Calculated properties

[r2SCAN+U] mercury nickel fluoride HgNiF6 (R-3): heat of formation = -1.61 eV atom⁻¹
[r2SCAN+rVV10] platinum gallium selenide PtGa2Se4 (I4/m): net magnetization = 0.00 μ_B/atom
[r2SCAN+rVV10] calcium mercury chloride CaHgCl4 (P2_1/c): heat of formation = -1.78 eV atom⁻¹
[r2SCAN+D4] AcCuOS (Cmme): V/N = 19.3 Å3/atom